First-principles data

r2SCAN+D3(BJ)+SOC gives Mg substituting for Ga (site 1 of 2) in GaB2P3 (space group P3m1) (1 in 8) a substitutional energy of 0.1 eV.